r²SCAN ΔSCF on r²SCAN+rVV10 geometries gives a surface Zr atom (bonded to 6 O, and to F of the adsorbate; 1.5 Å below the adsorbate-free surface's top heavy atom; one of 2 alike) beside reacted ClF3 (split into ClF (on O) and 2 × F (on Zr)) on hydroxylated monoclinic ZrO2(-111), with 4.5 bridging OH per nm² (coverage 0.75 per nm²) (remark: its lab check passed, but had no case like this; its calibration, in a metal, may not carry over; other products may be lower; less sure for a transition metal in a compound) a Zr 3d5/2 BE (vs. E_vac of the adsorbate-free surface, one-point calibration to experiment) of 186.22 eV.

PBEsol ΔSCF on r²SCAN+rVV10 geometries gives a Zr atom (bonded to 4 Cl, and to 2 O of the surface) of intact adsorbed ZrCl4 on hydroxyl-covered monoclinic HfO2(-111) with OH densities of 2.3 nm⁻² (terminal) and 2.3 nm⁻² (bridging) (areal coverage of 0.76 per square nanometer) (remark: its lab check passed, but had no case like this; its calibration, in a metal, may not carry over; at best metastable, as a reacted form is lower; a bond of the surface opens; less sure for a transition metal in a compound) a Zr 3d5/2 BE (vs. E_vac of the adsorbate-free surface, one-point calibration to experiment) of 186.96 eV.

HSE06 ΔSCF on r²SCAN+rVV10 geometries predicts that a Zr atom (bonded to 4 Cl, and to F of the surface) of intact adsorbed ZrCl4 on (101) facet of SiO2 in the α-cristobalite phase capped with 4.9 F per nm² (areal coverage of 0.61 per square nanometer) (remark: its lab check passed, but had no case like this; its calibration, in a metal, may not carry over; less sure for a transition metal in a compound) has a Zr 3d5/2 BE (vs. E_vac of the adsorbate-free surface, one-point calibration to experiment) of 188.77 eV.

r²SCAN ΔSCF on r²SCAN+rVV10 geometries predicts that a Zr atom (bonded to 4 Cl, and to 2 O of the surface) of intact adsorbed ZrCl4 on Si(100)-(2×1) with every dimer capped by one OH and one H, the OH groups aligned on one side of the row (areal coverage of 0.85 per square nanometer) (remark: its lab check passed, but had no case like this; its calibration, in a metal, may not carry over; less sure, as electrons probably drifted into a level that the hole pulls down; less sure for a transition metal in a compound) has a Zr 3d5/2 BE (vs. E_vac of the adsorbate-free surface, one-point calibration to experiment) of 186.66 eV.

PBEsol ΔSCF on r²SCAN+rVV10 geometries predicts that a Zr atom (in Cl3Zr; bonded to 3 Cl, and to 3 O of the surface) of the adsorbed product of the step O-H* + ZrCl4 → O-ZrCl3* + HCl on hydroxylated α-Al2O3(0001), with 15.3 bridging OH per nm² (coverage 0.73 per nm²) (remark: its lab check passed, but had no case like this; its calibration, in a metal, may not carry over; the product may have lower forms; less sure for a transition metal in a compound) has a Zr 3d5/2 BE (vs. E_vac of the adsorbate-free surface, one-point calibration to experiment) of 185.87 eV.

HSE06 ΔSCF on r²SCAN+rVV10 geometries predicts that a Zr atom (in C6H18N3Zr; bonded to 3 N, and to Si of the surface) of the adsorbed product of the step Si-H* + Zr(NMe2)4 → Si-Zr(NMe2)3* + HNMe2 on hydrogen-passivated Si0.5Ge0.5(100)-2×1 surface (one H on each dimer atom) (areal coverage of 0.82 per square nanometer) (remark: its lab check passed, but had no case like this; one random arrangement of the alloy; its calibration, in a metal, may not carry over; the product may have lower forms; less sure for a transition metal in a compound) has a Zr 3d5/2 BE (vs. E_vac of the adsorbate-free surface, one-point calibration to experiment) of 184.99 eV.